{"formula": "HBr on anatase TiO2(001) after fluorination, bearing 4.7 terminal F per square nanometre", "case": "coverage 0.78 per nm², intact", "xc": "r²SCAN+rVV10", "remark": "the real surface's reconstruction is left out", "shortest Br(adsorbate)-Ti(surface) bond length [Å]": 2.71, "shortest H···F hydrogen-bond distance (adsorbate Br-H donor) [Å]": 1.54, "largest-magnitude change in Br-H bond length on adsorption (signed) [Å]": 0.075}